[DFT (r2SCAN)] tetragonal TiMoRu3Co3 in P4mm: resistivity ρ at 300 K = 32.1 μΩ·cm
[DFT-PBEsol] tetragonal RuCoNiAl3 in P4mm, +2% isotropic strain within the (001) plane: resistivity ρ at 300 K = 10.7 μΩ·cm
[DFT (r2SCAN)] tetragonal Ni6GeAs in P4/mmm: resistivity ρ at 300 K = 32.0 μΩ·cm
[DFT-PBEsol] D019 AlZr3: resistivity ρ at 300 K = 54.6 μΩ·cm [experiment: AlZr3 (Pm-3m): resistivity 93 μΩ cm (293 K)]
[DFT-PBEsol] tetragonal ZrPtGe2 in P4/nmm: resistivity ρ at 300 K = 30.5 μΩ·cm
[DFT-PBEsol] monoclinic Sr2PdSn3 in Cm: resistivity ρ at 300 K = 52.6 μΩ·cm
[DFT (r2SCAN)] Y2Sc2Si2N in I4/mmm, on the lattice of Y2Sc2Ge2N: resistivity ρ at 300 K = 112.6 μΩ·cm
[DFT (r2SCAN)] RhCuAl6 in P4/mmm: resistivity ρ at 300 K = 15.5 μΩ·cm
[DFT-PBEsol] tetragonal RuIr2 in I4/mmm, at the lattice parameters of RuPt2: resistivity ρ at 300 K = 8.3 μΩ·cm
[DFT-PBEsol] hexagonal NbRuPd in P6_3/mmc: resistivity ρ at 300 K = 31.3 μΩ·cm
[DFT (r2SCAN)] tetragonal ZnZr3N4 in I4/mmm, at the lattice parameters of MgZr3N4: resistivity ρ at 300 K = 32.2 μΩ·cm
[DFT-PBEsol] orthorhombic ZrTiSi2 in Pmn2_1: resistivity ρ at 300 K = 21.2 μΩ·cm
[DFT-PBEsol] orthorhombic Sc4NS3 in Cmmm, at the lattice parameters of Sc4BS3: resistivity ρ at 300 K = 40.3 μΩ·cm
[DFT-PBEsol] LaZnAsN in R3m: resistivity ρ at 300 K = 70.8 μΩ·cm
[DFT-PBEsol] tetragonal HfTiWPd in P4mm, at the lattice parameters of HfTiNbPd: resistivity ρ at 300 K = 19.9 μΩ·cm
[DFT (r2SCAN)] tetragonal YTiRu2 in P4/mmm: resistivity ρ at 300 K = 5.6 μΩ·cm
[DFT-PBEsol] trigonal HfNb2VN4 in P3m1: resistivity ρ at 300 K = 28.7 μΩ·cm
[DFT (r2SCAN)] MoP in P-6m2, +0.5% biaxial strain in the (0001) plane: resistivity ρ at 300 K = 11.4 μΩ·cm
[DFT-PBEsol] HfTiBS in P63mc: resistivity ρ at 300 K = 27.3 μΩ·cm
[DFT (r2SCAN)] tetragonal NbNi2Al in P4/mmm, at the lattice parameters of NbPd2Al: resistivity ρ at 300 K = 26.0 μΩ·cm
[DFT (r2SCAN)] tetragonal VNbMo6 in P4/mmm: resistivity ρ at 300 K = 5.8 μΩ·cm
[DFT (r2SCAN)] In2AlP3 in P-3m1, -3% biaxial strain in the (0001) plane, other dimensions held: resistivity ρ at 300 K = 39.0 μΩ·cm
[DFT-PBEsol] trigonal CoAuIn3 in P3m1, P = 9 GPa: resistivity ρ at 300 K = 8.6 μΩ·cm
[DFT (r2SCAN)] tetragonal YTiPO in P4/nmm, at the lattice parameters of YRuPO: resistivity ρ at 300 K = 47.6 μΩ·cm